* ordered Sc₀.₅Ga₀.₂₅Al₀.₂₅N [Cm, no. 8]: DFT (PBEsol) (remark: doubtful: it includes the strain energy of another functional's geometry) ΔE_mix vs. C2/m Sc₃AlN₄ and C2/m Ga₃AlN₄ 26.95 meV per atom